| compound | space group | case | functional | remark | result |
|---|---|---|---|---|---|
| DyMgSn intermetallic | No. 139 | - | r2SCAN with the coupling to phonons | - | linear specific heat coefficient at the r2SCAN level 3.03 mJ/(mol K²) |
| Sn3WO6 | P-1 | (010) surface | r2SCAN | - | γ_surf 0.12 J/m^2 |
| magnesium orthogermanate | No. 122 | temperature: 300 | r2SCAN | - | lattice thermal conductivity along the most conductive direction at 300 K (BTE, r2SCAN) 14.88 W/m-K; direction-averaged phonon thermal conductivity of the isotopically pure crystal at 300 K from the Boltzmann transport equation with r2SCAN 14.98 W/m-K; Γ_4ph/Γ_total of heat-carrying phonons at 300 K (r2SCAN, BTE) 4.0 %; κ-weighted median phonon MFP (r2SCAN, BTE, 300 K) 32.1 nm; phononic thermal conductivity κph parallel to the crystallographic a axis at 300 K from the BTE at the r2SCAN level 14.53 W/m-K; component of the lattice thermal conductivity tensor along b at 300 K (DFT-r2SCAN, BTE) 14.53 W/m-K |
| manganese vanadium sulfide (MnVS₃) | No. 11 | - | r2SCAN | - | net magnetic moment μ 0.00 Bohr magnetons per atom |
| B₂₂P₃S₄ | No. 164 | - | MPB, on r2SCAN with the gap of HSE06 | - | shortest wavelength with anomalous dispersion in a waveguide 899 nm |
| Cu3Ga3Al | P-3m1 | - | r2SCAN | - | ΔEf -0.12 eV per atom |
| LiSbSe₂ | No. 227 | - | r2SCAN | - | net magnetic moment μ 0.00 Bohr magnetons per atom |
| Ba12CoHf10NbO36 | R3m | - | HSE06 | - | computed lowest direct bandgap 3.68 eV; computed band-gap energy (incl. SOC) 3.65 eV |
| YScSi2O4N2 | C2/c | temperature: 300 | Boltzmann equation in r2SCAN | - | average κL (r2SCAN, 300 K) 10.4 W/m-K; κ_lat along the lowest-conductivity axis (T = 300 K, BTE, r²SCAN) 8.10 W/m-K; ratio of κL in the most conductive direction to that in the least conductive at 300 K (Boltzmann transport, r²SCAN) 1.65; ⟨Γ/ω⟩ (phonon BTE, r2SCAN, 300 K) 1.13 %; coherence fraction κC/(κP + κC) at 300 K from r2SCAN BTE calculations 4.58 % |
| Zn4SbTe2I | I-42m | temperature: 900, bands: hse06, carriers: electrons, doping: 19 | r2SCAN's bands fitted to HSE06's (with spin-orbit coupling) | - | energy gap Eg of the band structure used, at the HSE06+SOC level 1.84 eV |
| zirconium nitride fluoride | No. 14 | - | HSE06 | - | computed lowest direct bandgap 3.75 eV |
| strontium aluminum antimonide (Sr₅Al₂Sb₆) | No. 55 | temperature: 300, bands: hse06, carriers: electrons, doping: 19 | r2SCAN's bands fitted to HSE06's (with spin-orbit coupling) | - | energy gap Eg of the band structure used, at the HSE06+SOC level 0.52 eV |
| Li₂InAl intermetallic | No. 216 | - | r2SCAN, for the best-conducting or the mean polarisation | above a zero of ε1 at 0.53 eV that is too damped to count | Epl of the lowest plasmon mode (best-conducting or average polarization) 12.36 eV |
| InAgSi₂Sb₄ | No. 121 | temperature: 300 | Boltzmann equation in PET-MAD, on a structure that the potential relaxed and DFT didn't | - | off-diagonal fraction κOD/κL at 300 K (phonon Boltzmann transport, MLFF) 2.09 %; 4ph share of the total scattering rate of heat-carrying phonons at 300 K (phonon BTE with an ML potential) 22.2 %; Λ50 at 300 K (phonon BTE, MLIP) 32.6 nm; phonon thermal conductivity along a at 300 K from the BTE with MLIP force constants 3.77 W/m-K; lattice contribution to the thermal conductivity along b at 300 K (Boltzmann transport, ML interatomic potential) 3.77 W/m-K; κL along c at 300 K (MLIP-BTE) 2.83 W/m-K |
| Ni₂AsO₄F | No. 58 | - | r2SCAN+U | - | crystal density 4.47 g/cm^3 |
| Sr₄Be₂Al₆O₂₇B₈ | No. 155 | - | r2SCAN | - | static dielectric constant κ 5.0 |
| Sr₂Pd intermetallic | No. 62 | (001) surface | r2SCAN | - | workfunction 2.48 eV |
| SnScSbO₆ | No. 102 | - | r2SCAN | - | K0 202 GPa |
| NaPTeO₅ | No. 2 | - | r2SCAN+rVV10 | - | modulus of rigidity 31 GPa; elastic modulus (E) 76 GPa |
| Ga₂Ir₆CoMn₂Ge | No. 71 | - | r2SCAN | - | maximum atomic magnetic moment μ_max 3.73 μB; saturation magnetic polarisation Js 0.79 T; abs((N_↑ − N_↓)/(N_↑ + N_↓)) at EF 79 %; FM stabilisation energy against the most favourable competing order 54 meV per magnetic atom |
| Pd₅Ag₃Au₄ intermetallic | No. 115 | (113) surface | r2SCAN | - | γ_surf 1.20 J/m^2 |
| sodium niobium oxide (Na₄NbO₄) | No. 121 | - | r2SCAN | - | ΔEf -1.94 eV per atom |
| TaAs4O8F | P4mm | (001) surface | r2SCAN | - | γ_surf 0.23 J/m^2 |
| distrontium iridium tetroxide | No. 55 | - | r2SCAN | - | ΔEf -2.12 eV per atom |